Calculated properties

Calculations on the reaction Mo(NtBu)2(NMe2)* + H2 → MoH(NtBu)2* + HNMe2 on amorphous SiO2 with 4.1 OH per nm², carrying the product of O-H* + Mo(NtBu)2(NMe2)2 → O-Mo(NtBu)2(NMe2)* + HNMe2 (1.45 nm² cell, gas at 10 Pa) with transition-state theory on optB88-vdW//r²SCAN+rVV10 (remark: not checked against measurements; one patch of a glass that a learned potential made; the slab has a lower form) yield an Arrhenius activation energy Ea with the adsorbed state as initial state, T = 250 °C of 1.28 eV, a decadic logarithm of the rate coefficient in s⁻¹ for reaction out of the adsorbed state at 250 °C of -2.1, a decadic logarithm of the reverse reaction rate constant, k in s⁻¹, at 250 °C of 2.2, an Arrhenius-form activation energy for release of the gaseous product from the surface at 250 °C of 0.91 eV, a log10 of the rate coefficient for desorption of the gaseous product in s⁻¹ at 250 °C of 8.7 and a lg of the reactive collision probability at the surface at 250 °C of -14.5. With r²SCAN + T-matrix and Boltzmann transport, we obtain for an As(In) center in indium gallium zinc oxide in R3m, rhombohedral (ordered structure, +2 charge state, defect concentration 1×10²⁰ cm⁻³, electron-phonon scattering neglected) (remark: this method missed its lab check on dopants that give free carriers; the defect's scattering is probably a little low; the real, disordered material conducts heat much less well) a mean defect-induced phonon scattering rate at 0.5 THz of 0.019 ns⁻¹, a mean defect-induced phonon scattering rate at 1 THz of 0.25 ns⁻¹, a mean defect-induced phonon scattering rate at 1.5 THz of 1.3 ns⁻¹, a mean defect-induced phonon scattering rate at 2 THz of 4.0 ns⁻¹, a mean defect-induced phonon scattering rate at 3 THz of 54 ns⁻¹ and a mean defect-induced phonon scattering rate at 4 THz of 89 ns⁻¹. With RPBE + transition-state theory with a kT/h prefactor, we obtain for a regular Si-O bond near the interface of SiO2 on Si0.75Ge0.25(001) strained to Si (0.6 Å into the Si0.75Ge0.25 from interface 1, total charge 0, reaction: Si-O + H2 → Si-H + H-O) (remark: one path at one site in one model; not checked against measurements) a log10 k_−1 (k_−1 in s⁻¹, reverse step, ZPE-corrected) at 125 °C of 8.2 and a log10 k_−1 (k_−1 in s⁻¹, reverse step, ZPE-corrected) at 400 °C of 10.3. With r2SCAN meta-GGA, we obtain for an Ru atom inserted into amorphous Hf2Si2O5N2 (in the +4 charge state, mean over the most stable site of each cell) (remark: this method missed its lab check; a learned potential made the glass) a nearest-neighbor distance of Ru of 1.84 Å.